Compound & System & Theory & Remark & Result \\
\hline
a-In-Zn-O (cation ratio In:Zn = 2:1) & O atom (bonded to 4 In; 2.82 Å from the defect) at an O vacancy with one H 3.1 Å away (charge -1; as H on metal; the missing O was bonded to 3 In; the metals nearest to the vacant site are In at 1.5 Å, In at 2.1 Å, In at 2.4 Å, Zn at 2.4 Å and In at 3.6 Å) & r2SCAN & such values missed their lab check; a learned potential made the glass; it may ionize in a larger cell; metals trap two of the electrons, and in HSE06 such forms are almost never as stable as charge +1; includes a lasting rearrangement of the glass & quadrupole coupling C_Q of ¹⁷O 1.88 MHz; field-gradient asymmetry η 0.30 \\
a-In-Ga-O (cation ratio In:Ga = 1:5) & O atom (bonded to 3 Ga at 1.81 to 2.13 Å), non-defective cell, melt-quench realization 5 & r2SCAN & such values missed their lab check; a learned potential made the glass & quadrupole coupling C_Q of ¹⁷O 2.57 MHz; field-gradient asymmetry η 0.27 \\
amorphous indium gallium zinc oxide with an atomic ratio of In:Ga:Zn = 10:1:1 & O atom (bonded to 3 In and 1 Zn; to 4 In without the defect; 3.85 Å from the defect) at interstitial H (charge +1; as a hydroxyl; nearest metals Zn at 2.5 Å, In at 2.8 Å, In at 2.9 Å, In at 3.0 Å and In at 3.0 Å) & HSE06 on r2SCAN geometries & such values missed their lab check; a learned potential made the glass; the structure isn't a minimum in HSE06; includes a lasting rearrangement of the glass & quadrupole coupling C_Q of ¹⁷O -2.22 MHz \\
amorphous InGaZnO4 (cooled at 3 K/ps) & O atom (bonded to 1 In and 3 Zn; 2.66 Å from the defect) at interstitial H (charge +1; as a hydroxyl; nearest metals Ga at 2.4 Å, Zn at 2.5 Å, In at 2.6 Å, In at 3.1 Å and Zn at 3.1 Å) & r2SCAN & such values missed their lab check; a learned potential made the glass & quadrupole coupling C_Q of ¹⁷O 3.16 MHz; field-gradient asymmetry η 0.52 \\
a-In-Zn-O (cation ratio In:Zn = 1:3) & O atom (bonded to 3 In; 2.57 Å from the defect) at interstitial H (charge -1; as a hydroxyl; nearest metals In at 2.4 Å, In at 2.5 Å, Zn at 2.6 Å, Zn at 2.8 Å and In at 3.0 Å) & LAK on r2SCAN geometries & such values missed their lab check; a learned potential made the glass; it may ionize in a larger cell; metals trap two of the electrons, and in HSE06 such forms are almost never as stable as charge +1 & quadrupole coupling C_Q of ¹⁷O 3.90 MHz \\
a-In-Ga-O (cation ratio In:Ga = 3:1) & O atom (bonded to 1 In and 2 Ga at 1.86 to 2.24 Å), non-defective cell, melt-quench realization 6 & HSE06 on r2SCAN geometries & such values missed their lab check; a learned potential made the glass & quadrupole coupling C_Q of ¹⁷O 3.92 MHz \\
amorphous indium gallium zinc oxide with an atomic ratio of In:Ga:Zn = 3:1:1 & O atom (bonded to 2 In and 1 Ga; 1.63 Å from the defect) at interstitial H (charge +1; as a hydroxyl; nearest metals In at 2.6 Å, Ga at 2.7 Å, In at 2.7 Å, In at 2.8 Å and In at 2.8 Å) & r2SCAN & such values missed their lab check; a learned potential made the glass & quadrupole coupling C_Q of ¹⁷O 4.33 MHz; field-gradient asymmetry η 0.20 \\
a-Ga-Zn-O (cation ratio Ga:Zn = 2:1) & O atom (bonded to 2 Ga and 1 Zn; 2.40 Å from the defect) at interstitial H (charge -1; as H on metal; nearest metals Ga at 1.6 Å, Ga at 2.5 Å, Zn at 2.6 Å, Ga at 2.9 Å and Ga at 3.1 Å) & HSE06 on r2SCAN geometries & such values missed their lab check; a learned potential made the glass; usually not the lowest form at this charge & quadrupole coupling C_Q of ¹⁷O 5.94 MHz \\